| Formula | Space group | Functional | Mixing energy relative to Sb2SeTe2 and Bi2SeTe2 in the R-3m structure [meV per atom] |
|---|---|---|---|
| monoclinic BiSbSeTe2 | No. 10 | rev-vdW-DF2 | 2.204 |